* T-phase (P42/nmc) HfO₂ (110) film with 8 layers of metal ions and vacuum on both sides, bare slab, lateral cell dimensions optimized, areas based on the original cut, indices in the 3.6 × 3.6 × 5.2 Å basis: r²SCAN+rVV10 (remark: not checked against measurements; the k-mesh can miss a band edge) ionisation energy (mean of both faces) 7.71 eV, electron affinity (mean of both faces) 3.52 eV, computed band gap (counting any surface states) 4.18 eV